Calculated properties

At the r2SCAN level, Pt6MoCr (space group P-6m2, #187) shows a spin polarization P close to the Fermi level of 27.06 %, a G_H of 85.83 GPa, a VRH-averaged elastic modulus E of 231.9 GPa, a ν (Hill average) of 0.351, a longitudinal sound velocity v_l (polycrystalline) of 4.537 km/s and a polycrystalline transverse sound velocity of 2.175 km/s.
At the HSE06 level, In substituting for Al in FeGa4Al (space group I4/mcm) (1 in 4) (remark: doubtful) shows a spin polarization P close to the Fermi level of -22.95 %, a net magnetic moment of the simulation cell (spin only) of 8.494 μ_B and a maximum spin magnetic moment on a single atom of 2.598 μ_B.
According to r2SCAN, the (010) surface plane of Au6Pd2Cr (space group C2/m, #12) (6.0 Å film) (remark: not the ground state; doubtful) has a spin polarization P close to the Fermi level of 26.24 %.
According to r2SCAN+rVV10, a Co dopant on a Cu site in tetra-auricupride (CuAu) (1 in 16) (remark: doubtful) has a spin polarization P close to the Fermi level of -13.87 %.